Simulation summary

crystal; symmetry; case; functional; result
RaCd2As2; P-3m1; -; HSE06 hybrid DFT; formation energy per atom -0.7 eV per atom
Sr3SbCl3; Pm-3m; -; HSEsol; average volume per atom 34 Å³ per atom
yttrium chromate(VI) (Y2Cr3O12); R32; element: Li; r2SCAN+U; "mean binding energy of lithium atoms occupying interstitial voids 3.00 eV per atom; V_avg for Li intercalation 3.00 V; relative volume change on filling with lithium -25.4 %; number of Li atoms inserted per formula unit 3; decomposition energy after filling with lithium (negative if stable) 103 meV/atom"
CsC2N3; P1; -; GGA-PBEsol; ρ 3.10 g/cc